{"formula": "transition state in the aqueous oxidation of the Ge-Ge bond of GeH3-GeH3 (a cluster model of germanium) by H2O2 with HF", "case": "3 further explicit waters, etchant at 1 mol/L, its parts already together, one-step oxidation; at this point: 2 Ge-O bonds form, Ge-Ge breaks, O-O breaks and H transfer", "xc": "ωB97M-V/SMD//B3LYP-D4", "remark": "probably too high, as this functional overestimates saddles with a long O-O bond", "Ge-Ge WBO (bond to leaving group)": 0.68, "charge of the central Ge in Knizia's intrinsic atomic orbital scheme [e]": 0.38, "partial charge on the leaving germanium from intrinsic atomic orbital analysis [e]": 0.39, "Ge-O Wiberg bond order (forming bond)": 0.24}
{"formula": "the first transition state in the aqueous cleavage of the Ge-Ge bond of GeH(GeH3)(OH)-GeH3 (a cluster model of germanium) by OH⁻ with N(CH3)4⁺", "case": "3 further explicit waters, etchant at 1 mol/L, its parts already together, associative path; at this point: Ge-O forms and H transfer", "xc": "ωB97M-V/SMD//B3LYP-D4", "Ge-Ge WBO (bond to leaving group)": 0.98, "charge of the central Ge in Knizia's intrinsic atomic orbital scheme [e]": 0.56, "partial charge on the leaving germanium from intrinsic atomic orbital analysis [e]": 0.27, "Ge-O Wiberg bond order (forming bond)": 0.11}
{"formula": "second transition state in the aqueous cleavage of the Ge-Ge bond of GeH(GeH3)(OH)-GeH3 (a cluster model of germanium) by OH⁻ with N(CH3)4⁺", "case": "3 further explicit waters, etchant at 1 mol/L, its parts already together, associative path; at this point: Ge-Ge breaks", "xc": "ωB97M-V/SMD//B3LYP-D4", "remark": "the vibrations don't confirm a saddle", "Ge-Ge WBO (bond to leaving group)": 0.09, "charge of the central Ge in Knizia's intrinsic atomic orbital scheme [e]": 1.01, "partial charge on the leaving germanium from intrinsic atomic orbital analysis [e]": -0.41}
{"formula": "second intermediate in the aqueous cleavage of the Ge-Ge bond of Ge(OH)3-GeH3 (a cluster model of germanium) by water (helped by H3PO4)", "case": "3 further explicit waters, etchant at 1 mol/L, associative path; at this point: adduct", "xc": "ωB97M-V/SMD//B3LYP-D4", "Ge-Ge WBO (bond to leaving group)": 0.88, "charge of the central Ge in Knizia's intrinsic atomic orbital scheme [e]": 1.33, "partial charge on the leaving germanium from intrinsic atomic orbital analysis [e]": 0.21}